{"formula": "Bi3Sb", "sg": "R3m", "case": "+1% biaxial strain in the (0001) plane", "xc": "DFT-PBEsol", "remark": "without LO-TO splitting", "top optical phonon [cm⁻¹]": 126}
{"formula": "hexagonal cadmium(II) selenide", "case": "+2.4% (0001) biaxial strain, out-of-plane dimension fixed", "xc": "bond-order (force field)", "remark": "without LO-TO splitting", "top optical phonon [cm⁻¹]": 213}
{"formula": "YIn2AlN4", "sg": "I4/mmm", "xc": "DFT-PBE", "remark": "without LO-TO splitting", "top optical phonon [cm⁻¹]": 578}
{"formula": "SnPbSe2", "sg": "R-3m", "case": "under biaxial strain of -2.4% in the (10-10) plane", "xc": "DFT-PBE", "remark": "without LO-TO splitting", "top optical phonon [cm⁻¹]": 142}